First-principles data

[r2SCAN] tetragonal SnTiPd2 [I4/mmm]: nearest-neighbour Pd–Sn distance = 2.79 Å, nearest-neighbour Pd–Ti distance = 2.79 Å